DFT results

PBEsol on r²SCAN+rVV10 geometries run on proton bound to oxygen at the 180-degree domain wall on (100) in polar orthorhombic (Pca21) ZrO2, tetragonal order retained and polar layers in registry across the DW, defect charge +1, site (0.25, 0.75, 0.25) of the nonpolar reference cell, O site coordination 3, 1 defect/51 Å² of DW, DW propagation by intra-tetrahedral O displacement (remark: not checked against measurements; depends on the cell's width) finished: DW migration barrier, defect-free, same wall area = 0.198 eV